When Rb$_{2}$SnTe$_{5}$ (No. 140) is calculated with G₀W₀@r2SCAN, before the exciton, the calculated band gap by G0W0, before the exciton is 1.20 eV.
We ran G₀W₀@r2SCAN, before the exciton on BaSr$_{2}$(PO$_{4}$)$_{2}$ (No. 166) and found that its calculated band gap by G0W0, before the exciton is 8.59 eV.
We ran G₀W₀@r2SCAN, before the exciton on zinc-blende CdSe (No. 216) and found that its calculated band gap by G0W0, before the exciton is 1.73 eV.
When La$_{3}$SiO$_{2}$N$_{3}$ (No. 42) is calculated with G₀W₀@r2SCAN, before the exciton, the calculated band gap by G0W0, before the exciton is 2.82 eV.
We ran G₀W₀@r2SCAN, before the exciton on Li$_{4}$SnSe$_{4}$ (No. 62) and found that its calculated band gap by G0W0, before the exciton is 3.33 eV.
When MgIn$_{2}$O$_{4}$ (No. 74) is calculated with G₀W₀@r2SCAN, before the exciton, the calculated band gap by G0W0, before the exciton is 3.52 eV.
We ran G₀W₀@r2SCAN, before the exciton on C16H15N3 (P-1) and found that its calculated band gap by G0W0, before the exciton is 4.29 eV.
When Y$_{2}$WO$_{6}$ (No. 19) is calculated with G₀W₀@r2SCAN, before the exciton, the calculated band gap by G0W0, before the exciton is 5.28 eV.
We ran G₀W₀@r2SCAN, before the exciton on BaSrMgWO$_{6}$ (No. 216) and found that its calculated band gap by G0W0, before the exciton is 4.83 eV.
When SrAl$_{2}$SiO$_{3}$N$_{2}$ (No. 19) is calculated with G₀W₀@r2SCAN, before the exciton, the calculated band gap by G0W0, before the exciton is 6.31 eV.
When Hf$_{7}$SiO$_{16}$ (No. 1) is calculated with G₀W₀@r2SCAN, before the exciton, the calculated band gap by G0W0, before the exciton is 6.65 eV.
We ran G₀W₀@r2SCAN, before the exciton on wolframite-type ScTaO$_{4}$ and found that its calculated band gap by G0W0, before the exciton is 6.35 eV.
When spinel CdAl$_{2}$O$_{4}$ is calculated with G₀W₀@r2SCAN, before the exciton, the calculated band gap by G0W0, before the exciton is 5.44 eV.
We ran G₀W₀@r2SCAN, before the exciton on C16H10N2 (P21/c) and found that its calculated band gap by G0W0, before the exciton is 3.63 eV.
We ran G₀W₀@r2SCAN, before the exciton on Ag2MgScF7 (Imm2) and found that its calculated band gap by G0W0, before the exciton is 5.65 eV.
We ran G₀W₀@r2SCAN, before the exciton on MgAl$_{10}$O$_{16}$ (No. 10) and found that its calculated band gap by G0W0, before the exciton is 7.56 eV.
We ran G₀W₀@r2SCAN, before the exciton on LiBC (No. 194) and found that its calculated band gap by G0W0, before the exciton is 1.72 eV.